Calculated properties

* Sr2CaAu3Si6 (C2/m), on the lattice of Sr2CaPd3Si6: vdW-DF3-opt2 (remark: doubtful: it relaxed to a cell whose proportions differ from the given one's by over 8%) computed band gap 0.00 eV
* Mg2TaN3 (C2/m, monoclinic): PET-MAD-S 1.6+D3(BJ) (machine-learned potential) isotropic shear modulus μ (Hill approximation) 153.3 GPa, Hill-averaged Young's modulus 363.8 GPa, energy relative to the C2/c phase -47.81 meV/atom, VRH Poisson's ratio 0.186, speed of sound (longitudinal, polycrystalline) 7.366 km s⁻¹, vt (polycrystal) 4.574 km s⁻¹